Computed values

formula; symmetry; system; functional; remark; electron effective mass [m_0]
H2AlCl5; P1, triclinic; -; r2SCAN+D3(BJ); -; 0.49
AlYCO; R-3m, rhombohedral; -2.4% uniaxial strain along [11-20]; vdW-DF-C09; -; 0.36
Sn4H8N2S2; C2/c, monoclinic; -; r2SCAN meta-GGA; -; 0.68
HfLa2N2S2; I4/mmm, tetragonal; -; PBEsol+SOC; doubtful; 0.25
Ti2Al2BaO8; P-3, trigonal; -; HSEsol; doubtful; 0.65
C12H16NiO2S8; P-1, triclinic; -; LDA+U; doubtful; 2.36
Al2Au2SeS3; C2, monoclinic; -; HSEsol; -; 0.35
M'-type lutetium tantalate; -; +2% biaxial strain in the (100) plane, other dimensions held; DFT (PBEsol); -; 2.00
brownmillerite In2Sr2O5; -; -; r2SCAN meta-GGA; -; 0.32
PdRb2H6; Fm-3m, cubic; -0.5% biaxial strain in the (001) plane; DFT (PBEsol); doubtful; 0.71
CCl4; Fdd2; -; r2SCAN+D3(BJ); -; 1.89
Y4S3O4; Amm2, orthorhombic; at 3 GPa; vdW-DF-cx; -; 0.37